Relaxed structures from a DFT study of Mn on B's site in free-standing monolayer h-BN

They can include metastable forms and reference structures, such as a clean host or a free molecule. Learned potentials proposed many of the starting structures, and made any amorphous part.

A slab (B80MnN81, charge -1, net moment 5 μB), relaxed in rev-vdW-DF2:
162
Lattice="22.5838 0 0 -11.2919 19.5581 0 0 0 16" pbc="T T F"
N -1.255 12.314 6.832
N 1.255 12.314 6.835
B 0 13.039 6.829
N 0 14.488 6.837
B -2.509 8.689 6.938
B 0 8.688 6.925
B 2.509 8.689 6.949
N -5.019 10.141 6.948
N -2.51 10.14 6.883
N 0 10.14 6.864
N 2.51 10.14 6.893
B -3.765 10.865 6.901
B -1.255 10.864 6.855
B 1.255 10.864 6.859
B 3.765 10.865 6.914
N -3.765 12.314 6.887
N 3.765 12.314 6.897
B -5.021 13.041 6.949
B -2.511 13.039 6.858
B 2.511 13.039 6.863
N -2.511 14.488 6.87
N 2.51 14.488 6.874
B -3.768 15.214 6.937
B -1.256 15.213 6.864
B 1.256 15.213 6.865
B 3.767 15.213 6.94
N -1.255 16.661 6.901
N 1.255 16.661 6.9
B 0 17.386 6.919
B 10.036 -0.001 7.008
B 12.548 -0.001 7.005
N 10.036 1.448 7.049
N 12.548 1.448 7.047
N -3.764 7.967 6.986
N -1.255 7.967 6.96
N 1.255 7.967 6.967
N 3.764 7.968 7.001
N 6.272 7.967 7.044
N 16.311 7.967 7.032
B -5.018 8.691 6.986
B 5.018 8.691 7
B 15.057 8.693 7.045
N 5.019 10.141 6.963
N 7.528 10.142 7.046
N 15.055 10.143 7.038
B -6.274 10.867 6.992
B 6.274 10.867 7.004
N -6.274 12.314 6.998
N 6.273 12.314 7.008
B 5.021 13.041 6.958
N -5.02 14.488 6.975
N 5.019 14.488 6.98
N -3.765 16.661 6.981
N 3.765 16.661 6.979
B -2.512 17.386 6.961
B 2.512 17.386 6.958
N -2.509 18.834 7.013
N 0 18.834 6.968
N 2.509 18.834 7.007
B 7.525 -0.001 7.101
B 15.059 -0.001 7.092
N 7.525 1.448 7.143
N 15.059 1.448 7.133
B 8.777 2.171 7.099
B 11.292 2.171 7.054
B 13.807 2.171 7.093
N 8.781 3.621 7.108
N 11.292 3.621 7.072
N 13.803 3.621 7.106
B 7.522 4.343 7.141
B 10.035 4.344 7.084
B 12.549 4.344 7.084
B 15.062 4.343 7.134
N -2.511 5.799 7.126
N 0 5.798 7.144
N 2.511 5.799 7.139
N 5.016 5.792 7.135
N 7.526 5.794 7.107
N 10.037 5.795 7.078
N 12.547 5.795 7.081
N 15.057 5.794 7.101
N 17.568 5.792 7.119
B -3.762 6.517 7.074
B -1.253 6.515 7.072
B 1.254 6.515 7.079
B 3.762 6.517 7.089
B 6.269 6.515 7.093
B 8.78 6.518 7.083
B 11.292 6.519 7.077
B 13.804 6.518 7.082
B 16.315 6.515 7.082
N 8.782 7.968 7.071
N 11.292 7.969 7.081
N 13.802 7.968 7.07
B 7.527 8.693 7.052
B 10.037 8.695 7.085
B 12.547 8.695 7.085
N 10.037 10.143 7.11
N 12.546 10.143 7.108
B 8.783 10.871 7.097
B 11.292 10.872 7.143
B 13.8 10.872 7.092
N 8.784 12.317 7.14
N 13.8 12.318 7.135
B -7.529 13.042 7.09
B 7.528 13.041 7.097
N -7.525 14.483 7.147
N 7.525 14.483 7.15
B -6.276 15.215 7.091
B 6.276 15.214 7.093
B -5.022 17.386 7.096
B 5.022 17.385 7.091
N 5.013 18.833 7.145
B 6.262 2.169 7.238
B 16.322 2.169 7.226
N 6.272 3.621 7.213
N 16.312 3.621 7.201
B 5.009 4.339 7.233
B 17.575 4.338 7.219
N 11.292 12.316 7.213
B 10.039 13.051 7.237
B 12.545 13.051 7.235
N -6.27 16.658 7.163
N 6.269 16.658 7.16
N -5.013 18.833 7.154
N 17.567 1.448 7.349
N 18.821 3.62 7.342
B -2.508 4.351 7.298
B 2.508 4.351 7.309
B -8.778 15.21 7.318
B 8.777 15.21 7.318
B -6.269 19.555 7.321
B 6.269 19.555 7.311
N 5.017 1.448 7.363
N 3.763 3.621 7.356
N -1.266 3.651 7.447
B 0 4.352 7.353
N 10.038 14.489 7.361
N 12.546 14.489 7.36
B -7.523 17.382 7.37
B 7.523 17.382 7.365
B 3.745 2.163 7.503
B 18.839 2.162 7.491
N 1.266 3.651 7.453
B 11.292 15.233 7.505
N -8.763 16.636 7.465
N 8.762 16.636 7.463
N -7.497 18.829 7.466
N 7.497 18.829 7.458
N 2.518 1.455 7.789
N 20.065 1.455 7.781
B -1.249 2.232 7.847
N 11.291 16.65 7.792
B 1.248 2.232 7.852
B -9.985 17.362 7.857
B 9.984 17.362 7.856
B -8.736 19.524 7.857
B 8.736 19.525 7.851
N -0.001 1.693 8.246
N -9.83 18.714 8.247
N 9.827 18.714 8.247
Mn -0.001 0.003 9.171
